First-principles data

r2SCAN+rVV10 run on SrMg (110) deposited on InAs (110) (remark: this method failed a lab check: work of separation) finished: W_sep = 1.69 J/m²